DFT results

selenium grain boundary diffusion in fcc silver at the Σ9 (221)[1-10] symmetric tilt GB was studied in RPBE (remark: the same calculation in r2SCAN missed its lab check), where its Em(Se_Ag–V_Ag) along [1-10] equals 0.20 eV, its Em(Se_Ag–V_Ag) along [11-4] equals 0.48 eV, its migration energy of the Se interstitial or interstitialcy along [1-10] equals 0.39 eV and its migration energy of the Se interstitial or interstitialcy along [11-4] equals 0.64 eV.